Crystal  Symmetry  Case  Theory  Remark  Result
Cu substituting for Al at the RuAl(110)/N-terminated TiN(111) coincidence interface  -  interfacial solute density of one atom per 1.64 nm², 13:21 surface cells in coincidence at 11.3°, TiN side strained by 1.7% and -1.2%  RPBE  not checked against measurements; an idealized interface, with no sites tried inside the TiN  energy change on moving the solute from a substitutional site in bulk RuAl to the most stable segregation site -0.20 eV
orthorhombic NiSi  Pnma, no. 62  vacancy-mediated Ir diffusion, Ni-site species + V_Ni pair, cell setting with b < a < c  r2SCAN  this method missed its lab check  Q at fixed vacancy concentration 2.93 eV
Cu(acac)2 adsorbed on Al/Cu-terminated η2-CuAl(001) (axes b < c < a)  -  acac: acetylacetonate  r²SCAN+rVV10//rev-vdW-DF2  the same calculation in rev-vdW-DF2 missed its lab check  adsorption energy E_ads (negative = bound) -4.57 eV; formation energy relative to Cu(s), CH4(g), H2O(g) and H2(g) 8.51 eV
H-decorated V_Ga near the Al2O3/GaN(0001) interface  -  Ga-face GaN(0001)/Al2O3, interface no. 1, 0.8 Å on the GaN side  HSE06  one site in one model; the defect moves or rebonds away from this site; includes a wider rearrangement of the stack; not checked against measurements  binding energy Eb referenced to an isolated H atom, positive for a bound state, with the defect charge unchanged at +4 4.50 eV; binding energy Eb referenced to an isolated H atom, positive for a bound state, with the defect charge unchanged at +3 3.92 eV; binding energy Eb referenced to an isolated H atom, positive for a bound state, with the defect charge unchanged at +2 4.21 eV; binding energy Eb referenced to an isolated H atom, positive for a bound state, with the defect charge unchanged at +1 3.58 eV; E_bind(H) (relative to the isolated atom, εF at the VBM of GaN, positive if exothermic) 4.50 eV; E_bind(H) (isolated-atom reference, exothermic positive, EF at midgap of GaN) 4.76 eV